ordered Mg<sub>0.125</sub>Zn<sub>0.875</sub>Se in F-43m, Sb-on-Zn substitution, ordered alloy, Wyckoff position 4b, coordinated by 4 Se at an average distance of 2.47 Å | DD-RSH-CAM | transition level above valence band (+3/+2): 0.34 eV | transition level below conduction band (+3/+2): 2.86 eV | transition level above valence band (+2/+1): 0.74 eV | transition level below conduction band (+2/+1): 2.46 eV | transition level above valence band (+1/0): 2.30 eV | transition level below conduction band (+1/0): 0.90 eV
H interstitial near the interface between Al<sub>2</sub>O<sub>3</sub> and In-terminated InP(001), 0.3 Å into the InP from interface 2, the lower cation-terminated (001) face of InP against Al2O3, bonded to 1 O at charge +1, bonded to 1 O at charge -1 | TASK (remark: one site in one model; includes a wider rearrangement of the stack; the H stays a proton, with its electrons on the stack's own atoms; not converged with the cell's size; the same calculation in HSE06 missed its lab check) | effective correlation energy U (charge 0): 0.24 eV
the reaction CH3N* → CH2N* + H* on Pt(111) | r2SCAN+rVV10//rev-vdW-DF2 (remark: not checked against measurements) | reaction energy (each species adsorbed separately): 0.05 eV
GaN(10-10) fully covered with Ga–NH<sub>2</sub> and N–H groups (one adsorbate per top-layer Ga or N), band of the antisymmetric N-H stretch of hydrogen-bonded NH2 bonded to Ga (one mode per cell) at the reacting site after the step N-H* + SiMe3(NMe2) → N-SiMe3* + HNMe2, supercell cross-section 1.0 nm² | rev-vdW-DF2 (remark: the product may have lower forms) | harmonic wavenumber: 3444 cm-1
amorphous In-Ga-Zn oxide (In:Ga:Zn = 2:1:3), In atom (bonded to 5 O; 2.81 Å from the defect) at interstitial H (charge +1; as a hydroxyl; nearest metals Zn at 2.6 Å, Ga at 2.8 Å, In at 2.8 Å, In at 2.8 Å and Ga at 2.9 Å) | r²SCAN (remark: such values missed their lab check, which had only other elements; a learned potential made the glass; includes a lasting rearrangement of the glass) | quadrupole coupling C_Q of ¹¹⁵In: 202 MHz | field-gradient asymmetry η: 0.76
amorphous In-Ga-Zn oxide (In:Ga:Zn = 10:1:1), random O atom, defect-free | r2SCAN with half a core hole (remark: such values missed their lab check; a learned potential made the glass) | centroid of the O K-edge absorption (over 528 to 548 eV, with 1 eV broadening, calibrated to ZnO's measured peak, highest of 56 sites): 539.04 eV | scatter (1σ) of the centroid of the O K-edge absorption (over 56 sites): 0.29 eV | centroid of the O K-edge absorption (over 528 to 548 eV, with 1 eV broadening, calibrated to ZnO's measured peak, mean over the 5 sites where it's bonded to 2 In and 1 Ga): 538.52 eV | centroid of the O K-edge absorption (over 528 to 548 eV, with 1 eV broadening, calibrated to ZnO's measured peak, mean over the 3 sites where it's bonded to 2 In and 1 Zn): 538.63 eV | centroid of the O K-edge absorption (over 528 to 548 eV, with 1 eV broadening, calibrated to ZnO's measured peak, mean over the 14 sites where it's bonded to 3 In): 538.36 eV | centroid of the O K-edge absorption (over 528 to 548 eV, with 1 eV broadening, calibrated to ZnO's measured peak, mean over the 7 sites where it's bonded to 3 In and 1 Ga): 538.67 eV
Ga2O3 in C2/m, β-gallia-type structure, axes b < c < a, β = 104°, in compression along [001], other stresses relaxed | HSE06 on r2SCAN geometries (remark: past the first instability in r2SCAN; on a coarse k-mesh that may miss the band edges) | band gap (at r2SCAN's highest stress): 1.36 eV
amorphous mixed oxide of indium, gallium and zinc in the atomic proportions 1:1:4, In atom (with a share of the trapped electrons; neighbours O at 2.16, 2.20, 2.29, 2.40 and 2.55 Å; nearest metal Zn at 2.65 Å; 5.23 Å from the defect) at interstitial H (charge -1; as a hydroxyl; nearest metals Ga at 2.4 Å, Ga at 2.6 Å, Ga at 2.6 Å, Zn at 2.7 Å and Zn at 2.8 Å) | HSE06 on r2SCAN geometries (remark: such values missed their lab check, which had only other elements; a learned potential made the glass; it may ionize in a larger cell; metals trap two of the electrons, and in HSE06 such forms are almost never as stable as charge +1; includes a lasting rearrangement of the glass) | quadrupole coupling C_Q of ¹¹⁵In: -272 MHz | field-gradient asymmetry η: 0.56
gaseous TaO(OMe), name: methoxooxotantalum | binary-encounter-Bethe (BEB) theory on G0W0 levels//ωB97X-D3(BJ) (remark: not checked against measurements; spin-contaminated) | electron-impact ionization rate coefficient (Maxwellian electrons, kT = 2 eV): 9.5e-16 m³/s | electron-impact ionization rate coefficient (Maxwellian electrons, kT = 3 eV): 4.9e-15 m³/s | electron-impact ionization rate coefficient (Maxwellian electrons, kT = 5 eV): 2.3e-14 m³/s | electron-impact ionization rate coefficient (Maxwellian electrons, kT = 10 eV): 9.5e-14 m³/s
the gas-phase dissociation Mg(SiMe3)2 → Mg(SiMe3) + SiMe3 | PBE0-D3(BJ)//ωB97X-D3(BJ) (remark: not checked against measurements) | bond dissociation energy at 0 K: 2.16 eV
molybdenum monocarbide in P-6m2, vacancy-assisted Ni migration, C-substitutional, in a pair with V_C, rich limits at Δμ<sub>i</sub> = 0 or zero vacancy formation energy, whichever is reached first, without other compounds | optB86b-vdW on r2SCAN geometries (remark: the same calculation in r2SCAN missed its lab check; diffusion in real samples may be far faster) | activation energy of diffusion with equilibrium vacancies (Mo-rich): 3.26 eV | activation energy of diffusion with equilibrium vacancies (C-rich): 3.71 eV
diamond cubic silicon, complex of a substitutional Ge atom and C in an interstitial position, total magnetic moment 0 μB for q = 0 and 1 μB for q = -1 | HSE | transition level above valence band (0/-1): 1.03 eV | transition level below conduction band (0/-1): 0.11 eV
(0001)-oriented α-Al<sub>2</sub>O<sub>3</sub> with its surface hydroxylated to 15.3 bridging OH per nm², C atom (bonded to 3 H and C; one of 6 alike) of intact adsorbed Al(OiPr)3, surface coverage 0.73 nm⁻² | PBEsol ΔSCF on r2SCAN+rVV10 geometries (remark: not checked against measurements) | core-level C 1s binding-energy shift (relative to C bonded to 3 H and C in gaseous Al(OiPr)3): -1.07 eV
diamond (carbon), substitutional Be atom, q = +1, S = 3/2, without phonon–carrier scattering, n<sub>def</sub> = 1×10²⁰ cm⁻³ | r2SCAN + T-matrix and Boltzmann transport (remark: this method missed its lab check on dopants that give free carriers; leaves out scattering by the defect's spin or reorientation) | reduction of the lattice thermal conductivity at 300 K: 63 % | added thermal resistivity at 300 K: 0.72 m K/kW
the gas-phase protolysis Ti(CH3)Cl3 + H2O2 → Ti(CH3)(OOH)Cl2 + HCl | transition-state theory with Eckart tunneling on PW6B95-D3(BJ)//ωB97X-D3(BJ) (remark: the same calculation in ωB97M-V missed its lab check on rates) | log10 of the rate constant in cm³ molecule⁻¹ s⁻¹ (100 °C, high-pressure limit): -18.3 | log10 of the rate constant in cm³ molecule⁻¹ s⁻¹ (200 °C, high-pressure limit): -17.5 | log10 of the rate constant in cm³ molecule⁻¹ s⁻¹ (300 °C, high-pressure limit): -17.0 | log10 of the rate constant in cm³ molecule⁻¹ s⁻¹ (400 °C, high-pressure limit): -16.6
AgCl(100), reaction Ag* + Cl* + Hhfac(g) → Ag vacancy + Ag(hfac)(g) + HCl(g) at a top Ag atom (originally bonded to 4 Cl), 1.81 nm^2 surface supercell | HSE06-D3(BJ)//r2SCAN+rVV10 (remark: r2SCAN+rVV10 missed its lab check on which materials etch; the whole slab distorted, so it may not be the real surface) | overall reaction energy per atom removed: 3.30 eV
hexagonal lanthanum oxide in P-3m1, Y-on-La substitution, charge +1, spin 1/2, about C1 symmetry, nucleus: O with 5 La at 2.77 to 2.85 Å, 1 Y at 2.92 Å and 6 O at 2.96 to 3.14 Å, with the most spin | HSE | net p spin on the atom (in its PAW sphere): 0.669 electrons
gaseous Lu(C13H28N3)(C5H5)2 (C13H28N3 has SMILES CC(C)N=C([N-]C(C)C)N(C(C)C)C(C)C), from the crystal with space group P21/c, 4 formula units per primitive cell, hypothetical packing copied from the Y analogue | rev-vdW-DF2 | dipole moment: 3.07 D | mean Lu-N bond length: 2.273 Å | mean Lu-C bond length: 2.600 Å
N<sub>2</sub>H<sub>4</sub>(ad) → 2 NH<sub>2</sub>(ad) on Mo(321) ((CH<sub>3</sub>)<sub>3</sub>CN precoverage: 3.0 nm⁻²), cell cross-section 1.67 nm^2 | optB88-vdW//rev-vdW-DF2 (remark: not checked against measurements; the layer has a lower arrangement that the search missed; the search may have missed a lower arrangement of the layer) | reaction energy (each species adsorbed separately): -3.35 eV
silver in Fm-3m, Ti substituting for Ag at the unstable stacking fault for 1/6[11-2] slip on (111) | r²SCAN (remark: not checked against measurements) | segregation energy (on the site nearest the fault plane, negative if bound): 0.036 eV | segregation energy (on the lowest site near the fault, negative if bound): 0.003 eV | change in the fault energy per 1% of sites (estimated for a dilute random solution): 2.0 mJ/m²
bilayer of H-MoSeTe (Se-Mo-Te from the bottom) on H-MoSeTe (Te-Mo-Se from the bottom) in AbA CbC stacking, registry given bottom first, anions in caps | HSE06 on r2SCAN+rVV10 geometries (remark: not checked against measurements) | valence band maximum relative to the vacuum above (at Γ): -4.514 eV | share of the valence band maximum on layer 1 from the bottom: 50 % | share of the valence band maximum on layer 2 from the bottom: 50 % | conduction band minimum relative to the vacuum above (at K): -3.374 eV | share of the conduction band minimum on layer 1 from the bottom: 50 % | share of the conduction band minimum on layer 2 from the bottom: 50 %
hafnium disilicide in Cmcm, free-standing (010) slab, 3.16 nm thick,, slab of 21 atomic planes cleaved to leave Si 2.10 Å above the underlying Hf plane on each face, conduction along [001] at 300 K | PBEsol on rescaled r2SCAN geometries (remark: not checked against measurements) | ballistic conductance per width (Fermi level shifted by -0.2 eV): 18.2 G₀/nm | ballistic conductance per width (Fermi level shifted by -0.1 eV): 17.4 G₀/nm | ballistic conductance per width (Fermi level shifted by +0.1 eV): 16.9 G₀/nm | ballistic conductance per width (Fermi level shifted by +0.2 eV): 18.4 G₀/nm
beta-Si3N4 in P63/m, Al on Si's site next to Mg on Si's site, in its lowest form at each charge | DD-r2SCAN (remark: the supercell may bias an open shell's anisotropy; not checked against measurements) | slope of the formation energy with tensile biaxial strain in the (001) plane (charge 0): -386 meV/% | slope of the formation energy with tensile strain under uniaxial stress along [100] (charge 0, minimum over orientations): -219 meV/% | slope of the formation energy with tensile strain under uniaxial stress along [100] (charge 0, maximum over orientations): -56 meV/%
diamond-cubic germanium in Fd-3m, complex of a single vacancy and F in an interstitial position, at the measured lattice, charge -1, spin 1, about Cs symmetry, nucleus: Ge with 4 Ge at 2.45 to 2.47 Å, 4.17 Å from the atom with the most spin, mean of 2 alike | PBEsol on HSE06 geometries (remark: the ground state is unsure; probably depends on the cell's size; not a gapped ground state in this method) | net spin on the atom (in its Voronoi cell): 0.032 electrons